First-principles data

La-Ir-Sn compound LaIrSn$_{2}$ (Cmcm, #63) by DFT (r2SCAN) -> mean Bader basin volume (La) 22.9 Å³, mean Bader basin volume (Ir) 25.1 Å³, mean Bader basin volume (Sn) 23.6 Å³
HfZr4N (C2/c) by DFT (r2SCAN) -> mean Bader basin volume (Hf) 28.2 Å³, mean Bader basin volume (Zr) 19.9 Å³, mean Bader basin volume (N) 11.9 Å³
W$_{11}$MoO$_{36}$ (tungsten molybdenum oxide) (Pmmm, #47) by DFT (r2SCAN) -> mean Bader basin volume (W) 8.6 Å³, mean Bader basin volume (Mo) 8.5 Å³, mean Bader basin volume (O) 14.5 Å³
Ni$_{3}$As (nickel arsenide) (Cmcm, #63) by DFT (r2SCAN) -> mean Bader basin volume (Ni) 10.8 Å³, mean Bader basin volume (As) 15.1 Å³
Sr2CoO3Cl (P21/m) by r²SCAN+U -> mean Bader basin volume (Sr) 16.4 Å³, mean Bader basin volume (Co) 8.2 Å³, mean Bader basin volume (O) 13.7 Å³, mean Bader basin volume (Cl) 27.7 Å³
FeSc$_{4}$Br$_{5}$ (iron scandium bromide) (P4$_{2}$/nnm, #134) by r²SCAN+rVV10 -> mean Bader basin volume (Fe) 26.1 Å³, mean Bader basin volume (Sc) 11.9 Å³, mean Bader basin volume (Br) 33.1 Å³
Mn$_{3}$VO$_{6}$ (manganese vanadium oxide) (Cmc2$_{1}$, #36) by r²SCAN+U -> mean Bader basin volume (Mn) 9.9 Å³, mean Bader basin volume (V) 7.2 Å³, mean Bader basin volume (O) 13.2 Å³
ordered CdTe$_{0.5}$Se$_{0.5}$ (R3m, #160) by r²SCAN+rVV10 -> mean Bader basin volume (Cd) 23.4 Å³, mean Bader basin volume (Te) 42.8 Å³, mean Bader basin volume (Se) 36.1 Å³